Compound, Space group, Case, Theory, Result
hexagonal MoN (molybdenum mononitride), "P6_3/mmc, #194", "point defect Sb_{Mo} (site 2 of 2), dopant: Sb, 6.25%", PBE, density of states N(E) averaged over approximately E_F ± 0.4 eV 0.436 states/eV per atom
monoclinic PbSbS2Br, "C2/m, #12", -, MACE-MPA-0+D3(BJ) (machine-learned potential), V/N 28.3 Å3/atom